OSiO_ad → SiO_ad + O_ad on δ-Ni2Si (100) (Ni-terminated, axes b < a < c) by RPBE//rev-vdW-DF2 → forward activation barrier from the adsorbed reactant 0.79 eV
formation of Mo(HCl)(NH2)Cl4* from Mo(NH3)Cl5* on the Mo/N-terminated (001) surface of β-Mo2N by RPBE//rev-vdW-DF2 (remark: only an estimate, as no saddle converged; the top lies below the separated reactants or products) → forward activation barrier from the adsorbed reactant 1.85 eV
reaction Al(N(CH3)3)* → Al* + N(CH3)3* on Al-terminated θ-CuAl2(001) by rev-vdW-DF2 (remark: this method missed its lab check) → forward activation barrier from the adsorbed reactant 0.43 eV
the reaction CH3C(CH)N* → CH3CN* + CH* on W(110) by r2SCAN+rVV10//rev-vdW-DF2 (remark: the same calculation in rev-vdW-DF2 missed its lab check) → forward activation barrier from the adsorbed reactant 0.55 eV
dissociation of SiFI2* into SiI2* and F* on Si-terminated hexagonal MoSi2(10-11) by r2SCAN+rVV10//rev-vdW-DF2 (remark: the same calculation in rev-vdW-DF2 missed its lab check; an adsorbate has partly split) → forward activation barrier from the adsorbed reactant 0.77 eV
dissociation of adsorbed CH3CCHC(CH)O into adsorbed CH3CCHC(C)O and H on Mo(321) by r2SCAN+rVV10//rev-vdW-DF2 (remark: the same calculation in rev-vdW-DF2 missed its lab check) → forward activation barrier from the adsorbed reactant 0.36 eV
reaction Co(CH3C(O)CHC(CH2)O)(acac)* → Co(acac)* + CH3C(O)CHC(CH2)O* on Al/Co-terminated CoAl(110), acac: acetylacetonate by optB88-vdW//rev-vdW-DF2 (remark: the same calculation in rev-vdW-DF2 missed its lab check; the program warned about an electronic state; the barrier may be far too high, as the path may not begin at the reactant's lowest pose; DFT didn't follow the whole path) → forward activation barrier from the adsorbed reactant 0.66 eV
the reaction CH3NH* → CH3N* + H* on Si-terminated NbSi2(10-12) by r2SCAN+rVV10//rev-vdW-DF2 (remark: the same calculation in rev-vdW-DF2 missed its lab check) → forward activation barrier from the adsorbed reactant 1.38 eV
NO(a) → N(a) + O(a) dissociation step on the Rh(111) facet by RPBE//rev-vdW-DF2 → forward activation barrier from the adsorbed reactant 1.67 eV
elementary step CoH(PF3)4* + * → Co(PF3)4* + H* on CoSi2(111) with Si termination by r2SCAN+rVV10//rev-vdW-DF2 (remark: the same calculation in rev-vdW-DF2 missed its lab check) → forward activation barrier from the adsorbed reactant 0.97 eV, apparent activation energy relative to the gas-phase reactant 0.36 eV
splitting of an adsorbed N2 molecule into 2 N adatoms on Ir(111) by rev-vdW-DF2 (remark: this method missed its lab check) → forward activation barrier from the adsorbed reactant 2.45 eV, apparent activation energy relative to the gas-phase reactant 1.82 eV
reaction Ru(acac)(CO)* → Ru(acac)* + CO* on Ru(0001), acac: acetylacetonate by rev-vdW-DF2 (remark: this method missed its lab check) → forward activation barrier from the adsorbed reactant 0.18 eV
the reaction Al(CH3)3I* → Al(CH3)3* + I* on Al-terminated Al3Ti(110) by r2SCAN+rVV10//rev-vdW-DF2 (remark: the same calculation in rev-vdW-DF2 missed its lab check; only an estimate, as no saddle converged) → forward activation barrier from the adsorbed reactant 0.18 eV
the reaction COOH* → CO2* + H* on Si-terminated tetragonal WSi2(112) by optB88-vdW//rev-vdW-DF2 (remark: the same calculation in rev-vdW-DF2 missed its lab check) → forward activation barrier from the adsorbed reactant 0.16 eV
elementary step CHCCC* + * → CHC* + C2* on Al-terminated Al3Ta(110) by rev-vdW-DF2 (remark: this method missed its lab check) → forward activation barrier from the adsorbed reactant 1.63 eV
AlH2I* → AlH2* + I* on Al/Rh-terminated RhAl(110) by r2SCAN+rVV10//rev-vdW-DF2 (remark: the same calculation in rev-vdW-DF2 missed its lab check; a bond is so stretched that an adsorbate may be little more than its pieces; the barrier may be far too high, as the path may not begin at the reactant's lowest pose; the saddle is mainly another motion than the bond's breaking) → forward activation barrier from the adsorbed reactant 0.76 eV
Ta(NH)Br* → Ta(HBr)N* on the N-terminated ε-TaN(10-11) surface by optB88-vdW//rev-vdW-DF2 (remark: the same calculation in rev-vdW-DF2 missed its lab check) → forward activation barrier from the adsorbed reactant 2.82 eV
surface reaction SiH2CH3_ads → CH3_ads + SiH2_ads over Ni(111) by RPBE//rev-vdW-DF2 → forward activation barrier from the adsorbed reactant 1.22 eV
Ni(PF3)4(ads) → Ni(PF3)3(ads) + PF3(ads) on mixed-terminated (Ni/Si) NiSi(111) by RPBE//rev-vdW-DF2 (remark: the reactant is unbound in this method, so this means little) → forward activation barrier from the adsorbed reactant 1.56 eV
the reaction Ti(NH3)Cl* → TiCl* + NH3* on N/Ti-terminated TiN(100) by rev-vdW-DF2 (remark: this method missed its lab check) → forward activation barrier from the adsorbed reactant 0.57 eV
AlH(CH3)I* → Al(CH3)I* + H* step on the Al-terminated γ-TiAl(110) slab by r2SCAN+rVV10//rev-vdW-DF2 (remark: the same calculation in rev-vdW-DF2 missed its lab check; the saddle has no imaginary mode on a rigid slab; the saddle is mainly another motion than the bond's breaking; the slab's lower magnetic state isn't used) → forward activation barrier from the adsorbed reactant 0.05 eV, apparent activation energy relative to the gas-phase reactant -2.05 eV
elementary step SiH2Cl2* + * → SiH2Cl* + Cl* on Mo3Si(110) with Si termination by rev-vdW-DF2 (remark: this method missed its lab check) → forward activation barrier from the adsorbed reactant 0.31 eV, apparent activation energy relative to the gas-phase reactant -1.25 eV
ScI3* → ScI2* + I* on Al/Sc-terminated Al3Sc(111) by RPBE//rev-vdW-DF2 → forward activation barrier from the adsorbed reactant 0.66 eV, apparent activation energy relative to the gas-phase reactant -1.55 eV
reaction Ru(tmm)(CO)3* → Ru(CH2C(CH)CH2)(CO)3* + H* on Ru/Si-terminated CsCl-type RuSi(110) precovered with 2.4 tmm per nm², 1.7 nm² cell, tmm: trimethylenemethane by optB88-vdW//rev-vdW-DF2 (remark: the same calculation in rev-vdW-DF2 missed its lab check on clean surfaces' barriers) → forward activation barrier from the adsorbed reactant 1.34 eV, apparent activation energy relative to the gas-phase reactant 0.58 eV, transition-state energy relative to that on the clean surface, both referenced to the gas phase 0.14 eV